## Ta3Nb2C5 (space group Immm, #71), (010) slab, slab thickness = 8.9 Å
BEEF-vdW results
density of electronic states g(E) within roughly 0.2 eV on either side of the Fermi level: 0.328 states/eV per atom

## PtNiO2 (space group R-3m, #166), (11-20) slab, slab thickness = 8.5 Å
r²SCAN results
remark: not the ground state
density of electronic states g(E) within roughly 0.2 eV on either side of the Fermi level: 0.391 states/eV per atom
degree of spin polarisation around E_F: 78.86 %
highest spin moment of any atom: 1.345 μB

## Hf2NiP (space group P2_1/m, #11)
MS0 results
density of electronic states g(E) within roughly 0.2 eV on either side of the Fermi level: 0.567 states/eV per atom

## Nb3C2 (space group R-3c)
GGA-PBEsol results
density of electronic states g(E) within roughly 0.2 eV on either side of the Fermi level: 0.529 states/eV per atom
G_Hill: 138.1 GPa
modulus of elasticity (Hill average): 354.4 GPa
single-crystal elastic constant C11: 448.0 GPa
single-crystal elastic constant C12: 178.0 GPa
single-crystal elastic constant C13: 188.6 GPa

## PdAgZnIn (space group F-43m)
GAM results
density of electronic states g(E) within roughly 0.2 eV on either side of the Fermi level: 0.296 states/eV per atom
mean Fermi velocity ⟨v_F⟩: 12.05 10⁵ m/s

## TaNbMo2 (space group Cmm2, #35)
rev-vdW-DF2 results
density of electronic states g(E) within roughly 0.2 eV on either side of the Fermi level: 0.679 states/eV per atom
mean Fermi velocity ⟨v_F⟩: 5.948 10⁵ m/s

## Mg2La2Sb2N (space group I4/mmm, #139)
r²SCAN results
density of electronic states g(E) within roughly 0.2 eV on either side of the Fermi level: 0.331 states/eV per atom

## Ni2Zn2Ge, (10-10) thin film, film thickness ~14 Å, plane indexed on the ordered lattice, Co replacing the outermost Ni atoms
r²SCAN results
density of electronic states g(E) within roughly 0.2 eV on either side of the Fermi level: 0.439 states/eV per atom
degree of spin polarisation around E_F: -5.55 %
highest spin moment of any atom: 1.289 μB

## VO (vanadium(II) oxide) (space group P4/nmm, #129), (100) slab, slab thickness = 9.8 Å
DFT-LDA results
density of electronic states g(E) within roughly 0.2 eV on either side of the Fermi level: 0.471 states/eV per atom

## Nb2MoGa2 (space group P4/mbm, #127), (100) slab, slab thickness = 6.7 Å
optB88-vdW results
density of electronic states g(E) within roughly 0.2 eV on either side of the Fermi level: 0.918 states/eV per atom

## Zr2MoB6 (space group P6/mmm, #191), (10-10) slab, slab thickness = 13.9 Å
r²SCAN results
density of electronic states g(E) within roughly 0.2 eV on either side of the Fermi level: 0.369 states/eV per atom

## Pd2InGa (space group P6_3/mmc, #194)
optPBE-vdW results
density of electronic states g(E) within roughly 0.2 eV on either side of the Fermi level: 0.276 states/eV per atom

## IrAl3 (space group P6_3/mmc, #194)
r²SCAN results
density of electronic states g(E) within roughly 0.2 eV on either side of the Fermi level: 0.205 states/eV per atom

## FeCo4Ge (space group C2/m)
r²SCAN results
density of electronic states g(E) within roughly 0.2 eV on either side of the Fermi level: 0.822 states/eV per atom
degree of spin polarisation around E_F: -63.92 %
highest spin moment of any atom: 2.718 μB

## Ba5CaMg4 (space group P4/mmm), (101) surface, 4.2 Å film
HSE results
density of electronic states g(E) within roughly 0.2 eV on either side of the Fermi level: 1.574 states/eV per atom

## Ru2CuAl6 (space group C2/m, #12), (100) slab, slab thickness = 4.2 Å
r²SCAN results
density of electronic states g(E) within roughly 0.2 eV on either side of the Fermi level: 0.434 states/eV per atom

## TiAg4 (space group I4/m, #87), (100) slab, slab thickness = 12.8 Å
r²SCAN+SOC results
remark: doubtful: the average over energy may be far from the value at the Fermi level itself, and can even change the other way
density of electronic states g(E) within roughly 0.2 eV on either side of the Fermi level: 0.644 states/eV per atom

## HfRuPdGa (space group I-4m2, #119), (100) slab, slab thickness = 4.2 Å
r²SCAN+rVV10 results
density of electronic states g(E) within roughly 0.2 eV on either side of the Fermi level: 0.609 states/eV per atom

## CoAu3Al6 (space group P3m1, #156)
BEEF-vdW results
density of electronic states g(E) within roughly 0.2 eV on either side of the Fermi level: 0.217 states/eV per atom

## Fe2NiTe2 (space group Ibam, #72), ultrathin sheet, thickness of 2 layers
r²SCAN+D3(BJ) results
density of electronic states g(E) within roughly 0.2 eV on either side of the Fermi level: 0.613 states/eV per atom
degree of spin polarisation around E_F: -29.99 %
highest spin moment of any atom: 3.118 μB

## Ni5CuAl4 (space group P4/mmm, #123), (110) slab, slab thickness = 6.1 Å
HSEsol results
density of electronic states g(E) within roughly 0.2 eV on either side of the Fermi level: 0.435 states/eV per atom

## HfPdNiAl (space group P-3m1), (10-10) surface, 10.8 Å film
HSE results
density of electronic states g(E) within roughly 0.2 eV on either side of the Fermi level: 0.407 states/eV per atom

## ThRh2B2C (space group I4/mmm)
HSE results
density of electronic states g(E) within roughly 0.2 eV on either side of the Fermi level: 0.145 states/eV per atom

## Sc2NiAl4Si2 (space group I4/mmm)
GGA-PBEsol results
density of electronic states g(E) within roughly 0.2 eV on either side of the Fermi level: 0.352 states/eV per atom
G_Hill: 64.53 GPa
modulus of elasticity (Hill average): 161.4 GPa
single-crystal elastic constant C11: 195.4 GPa
single-crystal elastic constant C12: 59.14 GPa
single-crystal elastic constant C13: 58.51 GPa